At the HSE06 (relaxed in HSE06) level, self-trapped holes (a peroxide at charge +2) in amorphous InGaZnO4 of low density (5.24 g/cm³) (remark: a learned potential made the glass; not checked against measurements, and a related check on crystals missed) shows a standard deviation over sites at the top of the valence band of the effective correlation energy U of 0.43 eV.